Computed values

crystal & symmetry & system & theory & remark & result \\
\hline
monoclinic Mg₂SiGeN₄ & #7 & - & PET-MAD-S 1.6 (machine-learned potential) & - & Hill-averaged shear modulus GH 101.3 GPa; E_VRH 252.8 GPa; maximum zone-centre phonon frequency ω_max of the modelled cell 880.1 1/cm; ΔH_mix relative to MgGeN₂ (Pna21) and MgSiN₂ (Pna21) 0.710 meV/atom; isotropic Poisson ratio (VRH) 0.247; polycrystalline longitudinal sound velocity 8.899 km/s \\
monoclinic AgCu₄Al₅ & #8 & (010) surface, film thickness 4.1 Å & DFT-r2SCAN & doubtful: it includes the strain energy of another functional's geometry & surface energy per unit area 1.28 J m-2 \\
CrBr₂Cl & - & two-dimensional (2D) nanosheet & HSEsol & - & net spin moment 0.75 μB per atom \\
orthorhombic ZrTa₂C₃ & #59 & (010) surface, film thickness 6.8 Å & DFT-r2SCAN & - & mean density of states in a window of roughly ±0.2 eV centred on EF 0.242 states/eV per atom \\
orthorhombic ordered TiSi₀.₇₅Ge₀.₂₅ & #69 & arsenic atom occupying a silicon lattice site (next to 2 Ge, 2 Si and 8 Ti), x_As = 8.33% & DFT-PBE & - & mean density of states in a window of roughly ±0.4 eV centred on EF 0.637 states/eV per atom \\
trigonal YScAlN₃ & #156 & (112̄0) surface, film thickness 6.3 Å & DFT (LDA) & - & mean nearest-neighbor separation 1.992 Å; vertical distance between the film's topmost and bottommost nuclei 5.197 Å; shortest interatomic contact 1.847 Å \\
monoclinic SnGe₃Si₂N₈ & #6 & neutral nitrogen vacancy (site 4 of 8), calculated in a cell of 28 atoms & vdW-DF2 & doubtful & computed largest spacing between adjacent energy levels near the Fermi level 0.811 eV \\
tetragonal NaLiGa₂Te₄ & #82 & (100) surface, film thickness 10.1 Å & HSE06@PBE & - & valence band maximum below the vacuum level 5.72 eV \\